Computed values

r²SCAN gives CuGeAsS (No. 29) a magnetization M of 0.00 μB/atom.
r2SCAN+rVV10 gives BaY4Ga5 (No. 63) a theoretical density of 5.39 g/cm³, a formation energy with respect to competing phases of 32 meV/atom, an E_coh of 4.16 eV per atom and a DOS(E_F) of 0.52 per eV per atom.
r²SCAN predicts that Sc3Ni6Si2 (No. 229) has an atomic volume of 13.5 Å^3/atom.
r2SCAN+rVV10 gives a Ba2ZnTeO6(1 1 1) slab (No. 225) (against: water) (remark: about 1.4 eV more on a face of like energy) an E_vac − E_VBM (semilocal DFT) of 5.07 eV and a χ (semilocal DFT) of 3.44 eV.
r²SCAN gives SrTa2O6 (No. 123) an incompressibility of 217 GPa.
r²SCAN gives PrGa2Al2 (No. 139) (remark: 4f moments left out) a magnetization M of 0.00 μB/atom.
r2SCAN+U predicts that a murdochite-type Mg6MnO8(1 0 0) slab (on: anion) has an E_ads(H) on an anion of -0.88 eV.
r²SCAN gives Pr2Si2S7 (P-1) an atomic volume of 22.7 Å^3/atom.
HSE predicts that Li2CuF4 (No. 227) has a calculated lowest direct bandgap of 3.99 eV.
r²SCAN predicts that Pd2GaGe (No. 11) has an atomic volume of 15.9 Å^3/atom.
HSE predicts that Ga24NbB7N32 (No. 1) has a calculated band gap in the presence of spin-orbit coupling of 1.60 eV, a theoretical density of 5.65 g/cm³ and a formation energy with respect to competing phases of 243 meV/atom.
the study of doping limits (r2SCAN, against HSE06's band edges) gives LiZn8Al21Te40 (P-4) a p-type pinning level E_pin − E_VBM of 0.91 eV, a CBM energy minus n-type Fermi-level pinning energy of 0.99 eV and a min(n-type doping limit below CBM, p-type doping limit above VBM) of 0.91 eV.
r2SCAN+rVV10 gives CsAgCdS2 (Cccm) a theoretical density of 5.00 g/cm³, a formation energy with respect to competing phases of -9 meV/atom and an E_coh of 3.14 eV per atom.
HSE predicts that BiZr31O64 (No. 8) has a calculated E_g of 2.39 eV.
r2SCAN+rVV10 gives MoTeSe (No. 187) a modulus of rigidity of 33 GPa and a Young's modulus of elasticity of 79 GPa.
r²SCAN gives Ta10As3Se2 (No. 67) a magnetization M of 0.00 μB/atom.